DFT results

tetragonal GeO2 (101) deposited on Na2Te (111) was studied in r2SCAN+rVV10, where its work of separation equals 0.644 J/m2, its minimum interfacial distance equals 2.24 Å and its interface dipole equals 1.98 eV.
a CuZn (110)/Nb2C (0001) (anti-CdI2 type) stack was studied in r2SCAN+rVV10, where its work of separation equals 3.94 J/m2, its work of adhesion (capped at twice the metal surface energy) equals 3.23 J/m2, its Young contact angle θ_Y equals 0 ° and its interfacial spacing d equals 2.24 Å.